Computed values

1. Hf4AuGeN2 (P-6m2): PBEsol DOS near EF (about ±0.2 eV) 0.356 states/eV per atom, G_VRH 92.30 GPa, aggregate Young's modulus Y (VRH) 237.9 GPa, elastic constant C11 293.1 GPa, elastic constant C12 119.5 GPa, elastic constant C13 136.8 GPa
2. Rh2CuAl3 (P4/mmm), (101) surface, 11.2 Å film: HSE06 DOS near EF (about ±0.2 eV) 0.254 states/eV per atom
3. Mg₄PtSi₂ (R3̄m, No. 166), (112̄0) face, 6.6 Å thin film: r2SCAN DOS near EF (about ±0.2 eV) 0.392 states/eV per atom
4. Ca₆Mg₂O (Fm3̄m, No. 225), (111) face, 5.8 Å thin film: HISS (remark: doubtful) DOS near EF (about ±0.2 eV) 0.727 states/eV per atom
5. ZnSnBi₂ (I4̄2d, No. 122), (110) face, 6.9 Å thin film: r²SCAN+SOC DOS near EF (about ±0.2 eV) 0.241 states/eV per atom
6. D019 WIr₃, (101̄1) face, 12.9 Å thin film: HSE06 DOS near EF (about ±0.2 eV) 0.554 states/eV per atom
7. CoNiAl₆ (R3m, No. 160), (112̄0) face, 4.1 Å thin film: PBEsol DOS near EF (about ±0.2 eV) 0.787 states/eV per atom, DOS spin polarization near EF -28.95 %, maximum local spin moment 1.671 μB
8. Pd₂Zn₅ (P4/mbm, No. 127), (100) face, 8.7 Å thin film: PBEsol DOS near EF (about ±0.2 eV) 0.391 states/eV per atom